Computed values

formula & case & theory & remark & C_Q (e²qQ/h) of ¹⁷O [MHz] \\
\hline
amorphous InGaZnO4 & O atom (bonded to 1 In, 2 Ga and 1 Zn at 1.86 to 2.27 Å), defect-free, quenched sample 6 & r²SCAN with semicore states & such values missed their lab check; a learned potential made the glass & -2.37 \\